Q: What does HISS+SOC give for the (110) face of tetragonal CdSiN₂ (I-42d) (d_slab = 10.1 Å)?
A: The electron affinity χ is 3.30 eV.

Task: estimate the r2SCAN+rVV10 result for the (11-20) face of trigonal CsYMnBr₆ (P312) (d_slab = 10.5 Å).
Answer: electron affinity χ 3.11 eV